DFT results

We ran AM05 on a (11-20) film of Mg4PtPdGe2 (about 9 Å thick, with Zn for the outermost Mg) and found that its vacuum work function is 4.39 eV. We ran GGA-PBEsol on CsO₃Br(112̄0) (space group R3m, rhombohedral) (6.4 Å thick film) and found that its E_surf is 0.16 J/m2. We ran HSEsol on a (112̄0)-cut slab of ScInS₂ (≈7-Å-thick layer, indices in the ordered crystal's lattice basis) and found that its valence band maximum below the vacuum level is 5.28 eV. When a neutral Pb vacancy defect (site 1 of 5) in Pb₅Sn₂Se₆Te (space group P1, triclinic) (28-atom cell, chemical potentials of the pure elements) is calculated with PET-MAD-S 1.6 (machine-learned potential), the formation energy is 1.21 eV.